Relaxed structures from a DFT study of these cases:
- atomic P on the Si-terminated tetragonal WSi2(112) surface; 1.2 P atoms/nm²
- subsurface interstitial P under the Si-terminated tetragonal WSi2(112) surface; 1.2 P atoms/nm²
- inward diffusion of P at the Si-terminated tetragonal WSi2(112) surface; 1.2 P atoms/nm²
- outward diffusion of P at the Si-terminated tetragonal WSi2(112) surface; 1.2 P atoms/nm²
- the transition state for diffusion of P into the Si-terminated tetragonal WSi2(112) surface; 1.2 P atoms/nm²

They can include metastable forms, forms that only their symmetry keeps from distorting, and reference structures, such as a clean host or a free molecule. Many lattices were held, and may come from another functional. Learned potentials proposed many of the starting structures, and made any amorphous part.

A slab (1 P, 48 Si and 20 W atoms), relaxed in rev-vdW-DF2 with the first 20 atoms held:
69
Lattice="9.1245 0 0 -4.5622 9.0855 0 0 0 24" pbc="T T F"
Si 2.281 3.577 5.5
Si 6.843 3.577 5.5
Si -2.281 8.12 5.5
Si 2.281 8.12 5.5
Si 0 2.423 6.17
Si 4.562 2.423 6.17
Si 0 6.966 6.17
Si 4.562 6.966 6.17
W 2.281 1.302 6.821
W 6.843 1.302 6.821
W -2.281 5.844 6.821
W 2.281 5.844 6.821
Si 0 0.18 7.473
Si 4.562 0.18 7.473
Si 0 4.723 7.473
Si 4.562 4.723 7.473
Si 2.281 3.569 8.143
Si 6.843 3.569 8.143
Si -2.281 8.111 8.143
Si 2.281 8.111 8.143
W 0 2.441 8.817
W 4.562 2.439 8.815
W -0.001 6.979 8.821
W 4.564 6.982 8.817
Si 2.28 1.303 9.416
Si 6.843 1.301 9.415
Si -2.283 5.843 9.418
Si 2.282 5.845 9.419
Si 0 0.16 10.113
Si 4.565 0.155 10.108
Si 0 4.696 10.111
Si 4.563 4.699 10.105
W 2.276 3.578 10.766
W 6.847 3.576 10.775
W -2.28 8.109 10.769
W 2.282 8.111 10.764
Si 4.564 2.45 11.445
Si -0.004 2.46 11.467
Si 0.003 6.98 11.459
Si 4.561 6.99 11.461
Si 2.281 1.298 12.084
Si 6.846 1.302 12.098
Si -2.291 5.832 12.083
Si 2.286 5.835 12.1
W 0.004 0.176 12.73
W 4.562 0.16 12.719
W 4.568 4.7 12.744
W -0.011 4.702 12.802
Si -2.272 8.101 13.349
Si 2.284 8.093 13.346
Si 2.276 3.557 13.359
Si 6.848 3.567 13.406
Si 4.559 2.423 14.118
Si -0.012 2.422 14.218
Si 4.58 7.02 14.227
Si 0.007 7.024 14.252
W 2.295 1.292 14.653
W 6.829 1.259 14.657
W -2.29 5.833 14.683
W 2.324 5.812 14.657
Si 4.551 0.183 15.344
Si -0.025 0.19 15.351
Si 0.181 4.712 15.4
Si 4.586 4.735 15.36
Si 2.455 3.485 15.888
Si 2.215 8.038 15.871
Si -2.393 8.102 15.866
Si 6.547 3.393 15.965
P -1.348 4.977 16.962

A slab (1 P, 48 Si and 20 W atoms), relaxed in rev-vdW-DF2 with the first 20 atoms held:
69
Lattice="9.1245 0 0 -4.5622 9.0855 0 0 0 24" pbc="T T F"
Si 2.281 3.577 5.5
Si 6.843 3.577 5.5
Si -2.281 8.12 5.5
Si 2.281 8.12 5.5
Si 0 2.423 6.17
Si 4.562 2.423 6.17
Si 0 6.966 6.17
Si 4.562 6.966 6.17
W 2.281 1.302 6.821
W 6.843 1.302 6.821
W -2.281 5.844 6.821
W 2.281 5.844 6.821
Si 0 0.18 7.473
Si 4.562 0.18 7.473
Si 0 4.723 7.473
Si 4.562 4.723 7.473
Si 2.281 3.569 8.143
Si 6.843 3.569 8.143
Si -2.281 8.111 8.143
Si 2.281 8.111 8.143
W 0 2.439 8.823
W 4.563 2.438 8.814
W 0 6.984 8.821
W 4.562 6.986 8.826
Si 2.279 1.301 9.416
Si 6.845 1.301 9.416
Si -2.282 5.847 9.421
Si 2.28 5.846 9.421
Si 4.563 0.148 10.113
Si 0.001 0.153 10.11
Si 0.001 4.7 10.107
Si 4.563 4.706 10.107
W 2.282 3.575 10.772
W 6.844 3.575 10.772
W -2.268 8.117 10.78
W 2.269 8.117 10.78
Si 0.001 2.445 11.45
Si 4.562 2.441 11.383
Si 0 6.984 11.454
Si 4.561 6.99 11.467
Si 2.26 1.303 12.092
Si 6.868 1.303 12.089
Si -2.29 5.84 12.102
Si 2.291 5.841 12.102
W 0.001 0.155 12.737
W 0.001 4.704 12.741
W 4.563 4.673 12.739
W 4.564 0.203 12.794
Si 2.257 3.574 13.39
Si 6.869 3.574 13.386
Si -2.28 8.106 13.381
Si 2.281 8.106 13.384
P 4.566 2.437 13.992
Si 0.003 2.447 14.216
Si 0.001 6.979 14.201
Si 4.562 7.047 14.243
W 2.318 1.302 14.649
W 6.808 1.304 14.644
W -2.297 5.806 14.677
W 2.3 5.805 14.671
Si 0.003 4.755 15.349
Si -0.005 0.203 15.371
Si 4.564 4.792 15.359
Si 4.563 0.07 15.455
Si -2.35 8.032 15.927
Si 2.313 8.025 15.941
Si 2.065 3.511 16.034
Si 7.074 3.504 16.024
Si 4.56 2.407 16.374

A slab (1 P, 48 Si and 20 W atoms), relaxed in rev-vdW-DF2 with the first 20 atoms held:
69
Lattice="9.1245 0 0 -4.5622 9.0855 0 0 0 24" pbc="T T F"
Si 2.281 3.577 5.5
Si 6.843 3.577 5.5
Si -2.281 8.12 5.5
Si 2.281 8.12 5.5
Si 0 2.423 6.17
Si 4.562 2.423 6.17
Si 0 6.966 6.17
Si 4.562 6.966 6.17
W 2.281 1.302 6.821
W 6.843 1.302 6.821
W -2.281 5.844 6.821
W 2.281 5.844 6.821
Si 0 0.18 7.473
Si 4.562 0.18 7.473
Si 0 4.723 7.473
Si 4.562 4.723 7.473
Si 2.281 3.569 8.143
Si 6.843 3.569 8.143
Si -2.281 8.111 8.143
Si 2.281 8.111 8.143
W -0.01 2.425 8.821
W 4.562 6.977 8.835
W 4.571 2.453 8.871
W 0.001 6.968 8.861
Si 2.274 1.302 9.418
Si 6.841 1.308 9.437
Si -2.286 5.845 9.405
Si 2.294 5.847 9.416
Si 0.07 4.65 10.023
Si -0.012 0.159 10.117
Si 4.548 0.169 10.126
Si 4.548 4.699 10.119
W 2.275 3.555 10.793
W -2.318 8.129 10.76
W 2.266 8.114 10.794
W 6.914 3.604 10.856
Si 0.043 2.383 11.405
Si -0.025 7.05 11.438
Si 4.564 2.423 11.498
Si 4.434 7.016 11.455
Si -2.593 5.964 11.995
Si 2.309 1.278 12.141
Si 2.282 5.812 12.13
Si 6.86 1.297 12.155
P -0.659 4.952 12.508
W 4.53 4.662 12.74
W 4.591 0.117 12.767
W 0.006 0.184 12.771
Si 2.237 3.535 13.368
Si -2.278 8.094 13.364
Si 2.286 8.093 13.445
Si 6.666 3.475 13.503
Si 4.514 2.434 14.245
Si 4.555 7.007 14.276
Si 0.064 2.154 14.414
W -2.333 5.851 14.5
Si 0.037 7.117 14.454
W 2.382 1.151 14.727
W 6.838 1.273 14.738
W 2.303 5.805 14.658
W -0.019 4.545 14.797
Si 4.542 4.728 15.386
Si 0.034 0.059 15.492
Si 4.627 0.188 15.453
Si 1.841 3.317 15.897
Si -2.073 7.873 15.978
Si 2.423 7.993 16.044
Si 6.631 3.598 16.178
Si -1.147 5.403 16.973

A slab (1 P, 48 Si and 20 W atoms), relaxed in rev-vdW-DF2 with the first 20 atoms held:
69
Lattice="9.1245 0 0 -4.5622 9.0855 0 0 0 24" pbc="T T F"
Si 2.281 3.577 5.5
Si 6.843 3.577 5.5
Si -2.281 8.12 5.5
Si 2.281 8.12 5.5
Si 0 2.423 6.17
Si 4.562 2.423 6.17
Si 0 6.966 6.17
Si 4.562 6.966 6.17
W 2.281 1.302 6.821
W 6.843 1.302 6.821
W -2.281 5.844 6.821
W 2.281 5.844 6.821
Si 0 0.18 7.473
Si 4.562 0.18 7.473
Si 0 4.723 7.473
Si 4.562 4.723 7.473
Si 2.281 3.569 8.143
Si 6.843 3.569 8.143
Si -2.281 8.111 8.143
Si 2.281 8.111 8.143
W 0 2.417 8.792
W 4.561 6.956 8.837
W 4.562 2.455 8.867
W -0.001 6.999 8.872
Si 2.296 1.285 9.448
Si 6.826 1.285 9.446
Si -2.3 5.87 9.478
Si 2.299 5.87 9.476
Si 0.001 4.732 9.812
Si 0.001 0.021 10.055
Si 4.563 0.177 10.195
Si 4.563 4.72 10.177
W 2.271 3.578 10.774
W 6.852 3.577 10.774
W -2.272 8.128 10.837
W 2.272 8.129 10.837
Si 0.001 2.037 11.247
Si 4.561 2.507 11.542
Si 4.562 7.007 11.562
Si -0.001 7.057 11.679
P 0.002 4.049 11.837
Si 2.277 1.368 12.206
Si 6.846 1.369 12.204
Si -2.265 5.922 12.286
Si 2.266 5.921 12.283
W 0 0.156 12.771
W 4.561 0.276 12.845
W 4.561 4.772 12.862
Si 2.222 3.685 13.508
Si 6.905 3.685 13.505
Si -2.277 8.196 13.482
Si 2.274 8.196 13.482
W 0.001 5.18 13.711
Si 4.561 2.609 14.286
Si 4.562 7.105 14.369
Si -0.001 2.752 14.749
W 2.261 1.4 14.775
W 6.86 1.395 14.769
Si -0.004 7.384 14.772
W -2.324 5.965 14.917
W 2.327 5.964 14.909
Si -0.004 0.323 15.368
Si 4.562 0.483 15.535
Si 4.563 4.83 15.543
Si 2.331 3.595 16.039
Si 6.784 3.587 16.029
Si -2.406 8.21 16.046
Si 2.373 8.209 16.047
Si -0.005 4.81 16.293

A slab (1 P, 48 Si and 20 W atoms), relaxed in rev-vdW-DF2 with the first 20 atoms held:
69
Lattice="9.1245 0 0 -4.5622 9.0855 0 0 0 24" pbc="T T F"
Si 2.281 3.577 5.5
Si 6.843 3.577 5.5
Si -2.281 8.12 5.5
Si 2.281 8.12 5.5
Si 0 2.423 6.17
Si 4.562 2.423 6.17
Si 0 6.966 6.17
Si 4.562 6.966 6.17
W 2.281 1.302 6.821
W 6.843 1.302 6.821
W -2.281 5.844 6.821
W 2.281 5.844 6.821
Si 0 0.18 7.473
Si 4.562 0.18 7.473
Si 0 4.723 7.473
Si 4.562 4.723 7.473
Si 2.281 3.569 8.143
Si 6.843 3.569 8.143
Si -2.281 8.111 8.143
Si 2.281 8.111 8.143
W -0.001 2.44 8.826
W 4.562 2.439 8.823
W -0.004 6.984 8.823
W 4.566 6.983 8.822
Si 2.28 1.303 9.416
Si 6.843 1.301 9.419
Si -2.28 5.845 9.414
Si 2.28 5.846 9.416
Si 0.001 0.158 10.108
Si 4.562 0.154 10.107
Si 0.003 4.697 10.109
Si 4.562 4.695 10.117
W 2.29 3.579 10.768
W 6.836 3.567 10.775
W -2.279 8.12 10.795
W 2.278 8.124 10.774
Si 0.009 6.984 11.448
Si 4.555 6.984 11.421
Si 4.569 2.445 11.458
Si -0.005 2.452 11.466
Si 2.279 1.334 12.074
Si 6.847 1.295 12.107
Si -2.265 5.827 12.069
Si 2.271 5.843 12.097
W 0.007 4.701 12.731
W 0.028 0.133 12.751
W 4.532 0.146 12.761
W 4.56 4.718 12.77
Si 2.284 3.566 13.37
Si 6.851 3.567 13.376
P -2.29 8.135 13.36
Si 2.276 8.104 13.379
Si 4.526 6.983 14.074
Si 4.557 2.459 14.221
Si 0.012 7.001 14.232
Si -0.002 2.493 14.256
W 2.28 1.254 14.641
W -2.277 5.859 14.605
W 6.865 1.249 14.671
W 2.261 5.81 14.661
Si 0.022 0.19 15.368
Si 4.581 0.214 15.37
Si -0.047 4.735 15.359
Si 4.561 4.738 15.451
Si 2.114 3.48 15.897
Si 6.722 3.488 15.905
Si -1.999 8.047 16.007
Si 2.139 8.025 15.955
Si 4.982 6.966 16.594

A slab (1 P, 48 Si and 20 W atoms), relaxed in rev-vdW-DF2 with the first 20 atoms held:
69
Lattice="9.1245 0 0 -4.5622 9.0855 0 0 0 24" pbc="T T F"
Si 2.281 3.577 5.5
Si 6.843 3.577 5.5
Si -2.281 8.12 5.5
Si 2.281 8.12 5.5
Si 0 2.423 6.17
Si 4.562 2.423 6.17
Si 0 6.966 6.17
Si 4.562 6.966 6.17
W 2.281 1.302 6.821
W 6.843 1.302 6.821
W -2.281 5.844 6.821
W 2.281 5.844 6.821
Si 0 0.18 7.473
Si 4.562 0.18 7.473
Si 0 4.723 7.473
Si 4.562 4.723 7.473
Si 2.281 3.569 8.143
Si 6.843 3.569 8.143
Si -2.281 8.111 8.143
Si 2.281 8.111 8.143
W 0.001 2.442 8.826
W 4.564 2.441 8.821
W 0.001 6.982 8.818
W 4.562 6.977 8.83
Si 2.28 1.3 9.42
Si 6.845 1.305 9.41
Si -2.28 5.845 9.42
Si 2.274 5.836 9.377
Si 0.001 0.158 10.115
Si 4.558 0.166 10.119
Si 0.002 4.694 10.102
Si 4.572 4.686 10.133
W 2.284 8.112 10.744
W 2.297 3.562 10.79
W 6.842 3.58 10.782
W -2.287 8.115 10.761
Si -0.025 6.994 11.44
Si 0.032 2.445 11.484
Si 4.55 2.446 11.472
Si 4.584 6.979 11.458
Si 2.354 5.812 11.905
Si 2.277 1.301 12.146
Si 6.855 1.319 12.061
Si -2.247 5.826 12.11
W 4.547 0.18 12.739
W 0.027 4.674 12.724
W -0.005 0.103 12.761
W 4.553 4.698 12.861
Si -2.3 8.048 13.341
Si 2.277 8.24 13.298
Si 6.893 3.511 13.408
Si 2.316 3.584 13.61
P 1.484 6.263 14.029
Si 4.552 2.363 14.149
Si 0.051 2.454 14.228
Si 4.588 6.888 14.203
W 6.87 1.282 14.617
W -2.192 5.776 14.635
W 2.265 1.143 14.726
Si -0.307 7.378 14.671
Si -0.098 0.245 15.407
Si 4.956 4.398 15.506
Si 0.054 4.652 15.469
Si 4.691 0.356 15.57
W 2.767 5.402 15.709
Si 7.131 3.391 15.99
Si -2.605 7.931 16.018
Si 2.275 3.105 16.2
Si 4.311 7.118 16.657

A slab (1 P, 48 Si and 20 W atoms), relaxed in rev-vdW-DF2 with the first 20 atoms held:
69
Lattice="9.1245 0 0 -4.5622 9.0855 0 0 0 24" pbc="T T F"
Si 2.281 3.577 5.5
Si 6.843 3.577 5.5
Si -2.281 8.12 5.5
Si 2.281 8.12 5.5
Si 0 2.423 6.17
Si 4.562 2.423 6.17
Si 0 6.966 6.17
Si 4.562 6.966 6.17
W 2.281 1.302 6.821
W 6.843 1.302 6.821
W -2.281 5.844 6.821
W 2.281 5.844 6.821
Si 0 0.18 7.473
Si 4.562 0.18 7.473
Si 0 4.723 7.473
Si 4.562 4.723 7.473
Si 2.281 3.569 8.143
Si 6.843 3.569 8.143
Si -2.281 8.111 8.143
Si 2.281 8.111 8.143
W 0 2.441 8.823
W 4.562 2.444 8.82
W -0.001 6.984 8.811
W 4.564 6.976 8.831
Si 2.28 1.299 9.417
Si 6.845 1.31 9.415
Si -2.281 5.844 9.424
Si 2.273 5.836 9.369
Si 0.003 0.155 10.114
Si 4.559 0.171 10.116
Si -0.002 4.695 10.1
Si 4.573 4.692 10.137
W 2.282 8.115 10.725
W 2.291 3.563 10.771
W 6.842 3.577 10.789
W -2.286 8.116 10.76
Si -0.027 6.994 11.428
Si 0.033 2.432 11.481
Si 4.548 2.463 11.489
Si 4.583 6.983 11.501
Si 2.372 5.8 11.878
Si 2.286 1.317 12.135
Si 6.855 1.317 12.085
Si -2.262 5.834 12.124
W 4.55 0.186 12.731
W 0.011 4.66 12.706
W -0.006 0.121 12.759
W 4.574 4.701 12.861
Si -2.313 8.069 13.335
Si 2.285 8.205 13.254
Si 6.898 3.521 13.42
Si 2.321 3.615 13.641
P 1.493 6.205 13.962
Si 4.614 2.408 14.199
Si 0.056 2.471 14.249
Si 4.576 6.873 14.453
Si -0.286 7.369 14.532
W 2.308 1.206 14.694
W 6.91 1.188 14.683
W -2.188 5.794 14.662
Si 0.051 0.223 15.374
Si 4.638 0.333 15.528
Si 0.037 4.666 15.501
Si 4.92 4.504 15.586
W 2.702 5.474 15.733
Si -2.517 7.958 15.942
Si 7.056 3.365 15.98
Si 2.644 7.954 16.062
Si 2.226 3.145 16.209

A slab (1 P, 48 Si and 20 W atoms), relaxed in rev-vdW-DF2 with the first 20 atoms held:
69
Lattice="9.1245 0 0 -4.5622 9.0855 0 0 0 24" pbc="T T F"
Si 2.281 3.577 5.5
Si 6.843 3.577 5.5
Si -2.281 8.12 5.5
Si 2.281 8.12 5.5
Si 0 2.423 6.17
Si 4.562 2.423 6.17
Si 0 6.966 6.17
Si 4.562 6.966 6.17
W 2.281 1.302 6.821
W 6.843 1.302 6.821
W -2.281 5.844 6.821
W 2.281 5.844 6.821
Si 0 0.18 7.473
Si 4.562 0.18 7.473
Si 0 4.723 7.473
Si 4.562 4.723 7.473
Si 2.281 3.569 8.143
Si 6.843 3.569 8.143
Si -2.281 8.111 8.143
Si 2.281 8.111 8.143
W 0 2.442 8.822
W 4.562 2.44 8.823
W 0 6.98 8.816
W 4.562 6.981 8.822
Si 2.281 1.303 9.42
Si 6.843 1.303 9.419
Si -2.281 5.843 9.415
Si 2.279 5.842 9.414
Si 0.001 0.16 10.106
Si 4.565 0.156 10.109
Si 0 4.693 10.11
Si 4.563 4.693 10.12
W 2.29 3.57 10.777
W 6.835 3.572 10.774
W -2.272 8.119 10.767
W 2.277 8.118 10.768
Si 0.001 6.982 11.425
Si 4.562 6.991 11.423
Si -0.003 2.45 11.462
Si 4.56 2.439 11.465
Si 2.286 1.295 12.104
Si 6.839 1.298 12.098
Si -2.277 5.843 12.08
Si 2.279 5.844 12.083
W 0.002 0.153 12.733
W 0 4.715 12.741
W 4.561 0.143 12.767
W 4.566 4.713 12.788
Si 2.272 3.564 13.375
Si 6.848 3.565 13.381
Si -2.308 8.112 13.383
Si 2.316 8.117 13.377
Si 4.573 6.979 14.062
Si 4.569 2.435 14.215
Si 0.005 2.488 14.243
P -0.003 6.951 14.172
W -2.205 5.842 14.619
W 2.223 5.853 14.618
W 2.269 1.253 14.682
W 6.846 1.275 14.659
Si -0.02 0.217 15.337
Si 4.546 0.172 15.383
Si 0.031 4.687 15.395
Si 4.594 4.767 15.494
Si 2.429 3.492 15.895
Si 6.971 3.502 15.913
Si -2.246 8.04 16.03
Si 2.091 8.07 15.993
Si 4.28 6.998 16.626

A slab (1 P, 48 Si and 20 W atoms), relaxed in rev-vdW-DF2 with the first 20 atoms held:
69
Lattice="9.1245 0 0 -4.5622 9.0855 0 0 0 24" pbc="T T F"
Si 2.281 3.577 5.5
Si 6.843 3.577 5.5
Si -2.281 8.12 5.5
Si 2.281 8.12 5.5
Si 0 2.423 6.17
Si 4.562 2.423 6.17
Si 0 6.966 6.17
Si 4.562 6.966 6.17
W 2.281 1.302 6.821
W 6.843 1.302 6.821
W -2.281 5.844 6.821
W 2.281 5.844 6.821
Si 0 0.18 7.473
Si 4.562 0.18 7.473
Si 0 4.723 7.473
Si 4.562 4.723 7.473
Si 2.281 3.569 8.143
Si 6.843 3.569 8.143
Si -2.281 8.111 8.143
Si 2.281 8.111 8.143
W 4.562 2.416 8.792
W -0.001 6.956 8.838
W 0 2.455 8.867
W 4.561 6.999 8.872
Si 2.263 1.284 9.445
Si 6.857 1.286 9.449
Si -2.263 5.87 9.476
Si 2.262 5.87 9.478
Si 4.563 4.732 9.811
Si 4.565 0.02 10.056
Si 0 0.178 10.196
Si 0 4.72 10.177
W 2.292 3.576 10.774
W 6.834 3.577 10.773
W -2.29 8.129 10.836
W 2.29 8.128 10.837
Si 4.55 2.037 11.248
Si -0.001 2.507 11.544
Si 0 7.006 11.562
Si 4.562 7.058 11.68
P 4.571 4.05 11.835
Si 2.281 1.367 12.205
Si 6.838 1.367 12.205
Si -2.297 5.922 12.285
Si 2.3 5.921 12.287
W 4.561 0.158 12.774
W -0.002 0.275 12.845
W -0.001 4.772 12.862
Si 2.339 3.685 13.503
Si 6.791 3.685 13.506
Si -2.288 8.195 13.483
Si 2.285 8.197 13.483
W 4.561 5.178 13.712
Si -0.003 2.612 14.292
Si 0 7.105 14.37
Si 4.558 2.747 14.734
W 2.297 1.394 14.769
W 6.822 1.401 14.774
Si 4.559 7.383 14.77
W -2.233 5.965 14.91
W 2.238 5.967 14.917
Si 4.558 0.322 15.372
Si -0.001 0.482 15.534
Si 0 4.832 15.544
Si 2.224 3.585 16.027
Si 6.863 3.598 16.037
Si -2.192 8.21 16.048
Si 2.16 8.211 16.047
Si 4.545 4.811 16.293

A slab (1 P, 48 Si and 20 W atoms), relaxed in rev-vdW-DF2 with the first 20 atoms held:
69
Lattice="9.1245 0 0 -4.5622 9.0855 0 0 0 24" pbc="T T F"
Si 2.281 3.577 5.5
Si 6.843 3.577 5.5
Si -2.281 8.12 5.5
Si 2.281 8.12 5.5
Si 0 2.423 6.17
Si 4.562 2.423 6.17
Si 0 6.966 6.17
Si 4.562 6.966 6.17
W 2.281 1.302 6.821
W 6.843 1.302 6.821
W -2.281 5.844 6.821
W 2.281 5.844 6.821
Si 0 0.18 7.473
Si 4.562 0.18 7.473
Si 0 4.723 7.473
Si 4.562 4.723 7.473
Si 2.281 3.569 8.143
Si 6.843 3.569 8.143
Si -2.281 8.111 8.143
Si 2.281 8.111 8.143
W 4.553 2.425 8.821
W 0 6.976 8.834
W 0.009 2.453 8.871
W 4.563 6.968 8.861
Si 2.279 1.308 9.437
Si 6.837 1.302 9.417
Si -2.268 5.847 9.416
Si 2.276 5.845 9.405
Si 4.633 4.65 10.023
Si -0.014 0.169 10.126
Si 4.55 0.158 10.117
Si -0.014 4.699 10.119
W 6.838 3.555 10.793
W -2.297 8.113 10.794
W 2.244 8.129 10.76
W 2.352 3.605 10.855
Si 4.605 2.383 11.404
Si 4.538 7.051 11.439
Si 0.003 2.423 11.499
Si -0.128 7.016 11.455
Si 1.971 5.964 11.997
Si 6.873 1.278 12.141
Si -2.28 5.811 12.131
Si 2.298 1.297 12.155
P 3.905 4.953 12.506
W -0.029 4.662 12.738
W 0.029 0.117 12.767
W 4.568 0.184 12.771
Si 6.802 3.537 13.365
Si -2.279 8.092 13.447
Si 2.286 8.094 13.362
Si 2.104 3.477 13.5
Si -0.046 2.437 14.251
Si -0.013 7.005 14.277
Si 4.635 2.151 14.413
W 2.225 5.856 14.506
Si 4.601 7.115 14.464
W 6.948 1.15 14.728
W 2.279 1.277 14.737
W -2.261 5.802 14.657
W 4.526 4.541 14.8
Si -0.022 4.723 15.385
Si 4.584 0.058 15.491
Si 0.07 0.187 15.454
Si 6.408 3.327 15.884
Si 2.44 7.888 15.962
Si -2.164 7.991 16.051
Si 2.071 3.585 16.185
Si 3.411 5.39 16.982
